Calculated properties

A surface step running in the [011] direction on the (100) facet with aluminum termination of nickel monoaluminide (NiAl) (#221) (unreconstructed, one layer high, from the vicinal (5 -1 1) surface with terraces 10.1 Å wide, lowest-energy edge termination in PBEsol at midway chemical potentials, whose least coordinated atom is Al with 7 neighbours, with 1 fewer Al atom per period than the crystal and its terraces would have, mean over the Ni atoms with 13 neighbours within 2.98 Å) was studied in DFT-PBEsol, where its outward displacement from the bulk site (normal to the vicinal surface) equals 0.02 Å, its mean change in its bond lengths from the bulk equals 0.0 % and its centre of its occupied d states (relative to the Fermi level) equals -2.38 eV.
Within DFT-r2SCAN, the (100) face of titanium nitride (TiN) (#225) (16.9 Å slab, relaxed in the 1×1 cell, cut between atomic planes 2.12 Å apart, with Ti and N outermost on both sides, for the outermost N atom) is found to have an outward displacement from the bulk site of 0.04 Å, a lateral displacement from the bulk site of 0.00 Å, a Bader charge of -1.77 e and a shortest N-Ti distance of 2.122 Å.
Within DFT-PBEsol, the step along [011] on the Al-ended (100) surface of RuAl (Pm-3m) (unreconstructed, one layer high, from the vicinal (2 -1 1) surface with terraces 4.2 Å wide, second lowest-energy edge termination in PBEsol at midway chemical potentials, whose least coordinated atom is Al with 4 neighbours, with 1 more Al atom per period than the crystal and its terraces would have, for the Ru atom with 11 neighbours within 3.09 Å) is found to have an outward displacement from the bulk site (normal to the vicinal surface) of 0.04 Å, a mean change in its bond lengths from the bulk of -1.1 % and a centre of its occupied d states (relative to the Fermi level) of -2.63 eV.
The A-type step on the (111) surface of cobalt disilicide (CoSi2) (fluorite structure, unreconstructed, terrace ending in a whole Si-Co-Si layer, one layer high, from the vicinal (335) surface with terraces 11.9 Å wide, lowest-energy edge termination in PBEsol at midway chemical potentials, whose least coordinated atom is Si with 5 neighbours, with 1 more Si atom per period than the crystal and its terraces would have, for the Si atom with 7 neighbours within 2.76 Å) was studied in DFT-PBEsol, where its outward displacement from the bulk site (normal to the vicinal surface) equals -0.08 Å and its mean change in its bond lengths from the bulk equals -2.2 %.
Within DFT-PBEsol, the A-type step on the (111) surface of nickel disilicide (NiSi2) (fluorite structure, unreconstructed, terrace ending in a whole Si-Ni-Si layer, one layer high, from the vicinal (223) surface with terraces 15.4 Å wide, third lowest-energy edge termination in PBEsol at midway chemical potentials, whose least coordinated atom is Ni with 4 neighbours, with 1 fewer Si atom per period than the crystal and its terraces would have, for the Ni atom with 4 neighbours within 2.80 Å) is found to have an outward displacement from the bulk site (normal to the vicinal surface) of -0.20 Å, a mean change in its bond lengths from the bulk of -5.2 % and a centre of its occupied d states (relative to the Fermi level) of -2.37 eV.
The densely packed step exposing a triangular microfacet (step B) on the (111) facet of rhodium metal (Rh) (#225) (unreconstructed, one layer high, from the vicinal (553) surface with terraces 10.0 Å wide, for the Rh atom with 7 neighbours within 3.20 Å) was studied in DFT-PBEsol, where its outward displacement from the bulk site (normal to the vicinal surface) equals -0.11 Å, its mean change in its bond lengths from the bulk equals -1.9 % and its centre of its occupied d states (relative to the Fermi level) equals -2.34 eV.